Calculations on iron vacancy hopping in ferrite (iron) (path: a nearest-neighbour hop) with RPBE yield a migration barrier of 0.65 eV.
With PBEsol, we obtain for Cu migration by the vacancy mechanism in Al (Fm-3m) (path: the lowest for long-range travel, on Al's site, paired with a vacancy of Al) a migration barrier of 0.58 eV.
Calculations on migration of the Mg_Ga–V_Ga pair in gallium nitride (path: the lowest for long-range travel within one plane, charge -4) with HSE06 (remark: the pair may not be bound; not checked against measurements) yield a migration barrier of 2.28 eV.
Calculations on migration of the Si_W–V_W pair in tungsten (path: the lowest for long-range travel) with PBEsol yield a migration barrier of 1.85 eV.
With PBEsol, we obtain for diffusion of the pair of substitutional Ge and a vacancy on Si sites along the Σ7 (321)[-111] symmetric tilt grain boundary in diamond-cubic Si (charge 0) (remark: not checked against measurements) an energy barrier to migration along [-111] of 2.40 eV, an energy barrier to migration along [1-45] of 2.40 eV, a lowest activation energy for migration along the boundary minus that in the bulk of 2.06 eV and a migration barrier in the easiest direction minus the bulk's, plus the segregation energy of -0.62 eV.
With optB86b-vdW on r²SCAN geometries, we obtain for aluminum vacancy hopping in Ta2AlC (P63/mmc, no. 194) (self-diffusion) (remark: not checked against measurements; activation energies built on it missed their lab check) a migration barrier within the (001) plane of 0.65 eV.
With PBEsol, we obtain for V_Al on the Al-terminated D0_22 Al3Ti(101) surface (ideal cut, lowest-energy termination) (remark: the same calculation in r2SCAN missed its lab check on pure metals' adatoms) a migration energy barrier in the [010] direction of 0.69 eV, a Q∥ (E_f + Em) for diffusion parallel to [010], stoichiometric crystal at 300 °C of 1.05 eV, an activation energy for migration across [010] of 0.72 eV and an activation energy for diffusion perpendicular to [010] (formation + migration), stoichiometric crystal at 300 °C of 1.08 eV.
Calculations on the Si adatom on Hf/Si-terminated FeB-type HfSi(110) (ideal cut) with PBEsol (remark: the same calculation in r2SCAN missed its lab check on pure metals' adatoms; another, rearranged cut of this plane is lower; this ideal face wouldn't be stable in equilibrium) yield a migration energy barrier in the [001] direction of 1.63 eV and an activation energy for migration across [001] of 1.56 eV.